Si$_{2}$H$_{6}$* dissociation to 2 SiH$_{3}$* on Ru(0001) pre-covered with 5.9 O atoms/nm² (cell cross-section 1.02 nm^2) was studied in r²SCAN+rVV10//rev-vdW-DF2 (remark: the same calculation in rev-vdW-DF2 missed its lab check on clean surfaces' barriers; an adsorbate has partly split; it may split as it lands), where its activation energy (E$_{a}$) relative to the adsorbed reactant state equals 0.64 eV.